Computed values

- cotunnite HfO2 in Pnma: HSE06 hybrid DFT lattice contribution to the thermal conductivity at room temperature, maximum over all directions (Boltzmann transport, HSE06) 8.20 W/mK
- Ca2Si5N8 in Cc, #9: HSE06 hybrid DFT lattice contribution to the thermal conductivity at room temperature, maximum over all directions (Boltzmann transport, HSE06) 7.17 W/mK
- Li2ZnF4 in C2/m: HSE06 hybrid DFT lattice contribution to the thermal conductivity at room temperature, maximum over all directions (Boltzmann transport, HSE06) 6.31 W/mK, increase in lattice thermal conductivity on isotopic purification at room temperature (HSE06) 0.67 %
- SrTi4O9 in P4/n, temperature: 300: HSE06 hybrid DFT lattice contribution to the thermal conductivity at room temperature, maximum over all directions (Boltzmann transport, HSE06) 6.64 W/mK, mean phonon thermal conductivity κ_ph at room temperature for isotopically pure material (Boltzmann transport, HSE06) 5.36 W/mK, proportion of heat-carrying phonon scattering due to 4-phonon interactions at room temperature (Peierls-Boltzmann equation, HSE06 hybrid functional) 5.8 %, mean free path above which phonons carry half of the heat at room temperature (Boltzmann transport, HSE06) 37.8 nm, aa component of the lattice thermal conductivity tensor at room temperature (phonon Boltzmann equation, DFT-HSE06) 6.64 W/mK, κ_L along b at room temperature (BTE, HSE06) 6.64 W/mK
- Zn2InSbN4 in Pmn21: HSE06 hybrid DFT lattice contribution to the thermal conductivity at room temperature, maximum over all directions (Boltzmann transport, HSE06) 43.75 W/mK
- GaGe2Sb in I-42d, temperature: 300: HSE06 hybrid DFT (remark: k-mesh untested) lattice contribution to the thermal conductivity at room temperature, maximum over all directions (Boltzmann transport, HSE06) 22.83 W/mK, mean phonon thermal conductivity κ_ph at room temperature for isotopically pure material (Boltzmann transport, HSE06) 23.09 W/mK, aa component of the lattice thermal conductivity tensor at room temperature (phonon Boltzmann equation, DFT-HSE06) 22.83 W/mK, κ_L along b at room temperature (BTE, HSE06) 22.83 W/mK, HSE06 lattice thermal conductivity κ_lat in the c direction at room temperature from the phonon Boltzmann equation 20.81 W/mK
- CuZnGaTe3 in Cm, #8, temperature: 300, grain: 20: HSE06 hybrid DFT lattice contribution to the thermal conductivity at room temperature, maximum over all directions (Boltzmann transport, HSE06) 10.21 W/mK, mean phonon thermal conductivity κ_ph at room temperature for isotopically pure material (Boltzmann transport, HSE06) 9.37 W/mK, proportion of heat-carrying phonon scattering due to 4-phonon interactions at room temperature (Peierls-Boltzmann equation, HSE06 hybrid functional) 14.0 %, mean free path above which phonons carry half of the heat at room temperature (Boltzmann transport, HSE06) 126.1 nm, aa component of the lattice thermal conductivity tensor at room temperature (phonon Boltzmann equation, DFT-HSE06) 8.92 W/mK, κ_L along b at room temperature (BTE, HSE06) 10.21 W/mK
- niningerite (magnesium sulphide), temperature: 300: HSE06 hybrid DFT lattice contribution to the thermal conductivity at room temperature, maximum over all directions (Boltzmann transport, HSE06) 15.70 W/mK, mean phonon thermal conductivity κ_ph at room temperature for isotopically pure material (Boltzmann transport, HSE06) 16.42 W/mK, proportion of heat-carrying phonon scattering due to 4-phonon interactions at room temperature (Peierls-Boltzmann equation, HSE06 hybrid functional) 21.0 %, mean free path above which phonons carry half of the heat at room temperature (Boltzmann transport, HSE06) 16.8 nm, aa component of the lattice thermal conductivity tensor at room temperature (phonon Boltzmann equation, DFT-HSE06) 15.70 W/mK, κ_L along b at room temperature (BTE, HSE06) 15.70 W/mK
- In4Sb3As in I-42m, #121, temperature: 300: HSE06 hybrid DFT lattice contribution to the thermal conductivity at room temperature, maximum over all directions (Boltzmann transport, HSE06) 13.23 W/mK, mean phonon thermal conductivity κ_ph at room temperature for isotopically pure material (Boltzmann transport, HSE06) 12.91 W/mK, proportion of heat-carrying phonon scattering due to 4-phonon interactions at room temperature (Peierls-Boltzmann equation, HSE06 hybrid functional) 14.0 %, mean free path above which phonons carry half of the heat at room temperature (Boltzmann transport, HSE06) 328.9 nm, aa component of the lattice thermal conductivity tensor at room temperature (phonon Boltzmann equation, DFT-HSE06) 13.23 W/mK, κ_L along b at room temperature (BTE, HSE06) 13.23 W/mK